With the study of adsorption in HSE06 (starting from r²SCAN's structures), we obtain for a (010)-oriented Mo₅InB₅ surface (space group #65) an adsorption energy E_ads of O at the HSE06 level of 1.31 eV.
With the study of adsorption in HSE06 (starting from r²SCAN's structures), we obtain for a (010)-oriented ZnSiSe surface (space group #31) an adsorption energy E_ads of O at the HSE06 level of 2.55 eV, an adsorption energy E_ads of S at the HSE06 level of 0.85 eV and an E_ads(O) − E_ads(S) (HSE06) of 1.70 eV.
With the study of adsorption in HSE06 (starting from r²SCAN's structures), we obtain for a (102)-oriented silver copper selenide surface (space group #63) an adsorption energy E_ads of O at the HSE06 level of 2.64 eV, an adsorption energy E_ads of S at the HSE06 level of 0.56 eV and an E_ads(O) − E_ads(S) (HSE06) of 2.09 eV.
With the study of adsorption in HSE06 (starting from r²SCAN+rVV10's structures), we obtain for a (102)-oriented ordered Cd₀.₇₅Zn₀.₂₅Te surface (space group #121) an adsorption energy E_ads of O at the HSE06 level of 2.10 eV, an adsorption energy E_ads of S at the HSE06 level of 0.80 eV and an E_ads(O) − E_ads(S) (HSE06) of 1.30 eV.